First-principles data

Crystal, Space group, System, experimental value, Theory, Remark, Specific surface energy [J/m2]
Ge2Sb2Te5, Cm, "(010) surface, 9.0 Å film", -, vdW-DF-cx, doubtful: it includes the strain energy of another functional's geometry, 0.42
MnNi4, No. 139, "(110) face, d_slab = 6.9 Å", -, vdW-DF, doubtful: it includes the strain energy of another functional's geometry, 2.43
FeNi, No. 187, "(11-20) face, d_slab = 6.3 Å", -, PET-OMat-S (machine-learned potential), -, 2.34
TiNbGe4, No. 22, "(110) face, d_slab = 8.6 Å", -, PBEsol, -, 2.00
Cd3HgZnTe5, No. 8, "(010) face, d_slab = 9.1 Å", -, PBE, doubtful: it includes the strain energy of another functional's geometry, 0.16
HfZr2CN2, I4mm, "(110) surface, 4.6 Å film", -, PBE, -, 1.57
h-MgO, No. 194, "(11-20) face, d_slab = 8.8 Å", MgO (Fm-3m): mean surface energy = 1 J/m² (298 K), PBE, -, 1.16
hexagonal GaP, -, "(10-10) face, d_slab = 10.0 Å", "GaP (F-43m): surface energy = 2 J/m² (single crystal, (111) face, indentation bend fracture)", PBEsol, -, 0.75
HfZrO4, No. 59, "(010) face, d_slab = 3.6 Å", -, LAK, doubtful: it includes the strain energy of another functional's geometry, 1.11
Pt2GeSi, No. 31, "(100) face, d_slab = 3.6 Å", -, PET-OMat-S (machine-learned potential), -, 0.83
Fe, No. 225, "(001) face, d_slab = 3.4 Å", Fe (phase not stated): mean surface energy = 1.95 J/m² (crystal-vapour), MEAM (force field), -, 2.30
Mn2AlSb, P21, "(001) surface, 4.9 Å film", -, SevenNet-0 (machine-learned potential), -, 0.75
beta-Li3Sb, -, "(110) face, d_slab = 4.6 Å", -, PET-OMat-S (machine-learned potential), -, 0.48
TiSi, No. 65, "(100) face, d_slab = 10.9 Å", -, PBE, doubtful: it includes the strain energy of another functional's geometry, 1.52
AgO4I, I-42m, "(100) surface, 5.2 Å film", -, PBE+D3, doubtful: it includes the strain energy of another functional's geometry, 0.40
chalcopyrite BeSnAs2, I-42d, "(110) surface, 4.0 Å film", -, PBEsol+D3(BJ), doubtful: it includes the strain energy of another functional's geometry, 0.95